LaY₅Au₄ (space group P4/mmm, No. 123) was studied in r2SCAN meta-GGA, where its unscreened intraband plasma energy equals 4.06 eV, its smallest principal Drude plasma energy ħω_p equals 2.90 eV, its position of the lowest plasmon resonance equals 11.14 eV, its localized surface plasmon resonance quality factor −ε1/ε2 at 633 nm equals 0.63, its opaque-surface solar absorptance α_sol equals 37 % and its visible transmittance T_vis at a film thickness of 10 nm equals 42 %.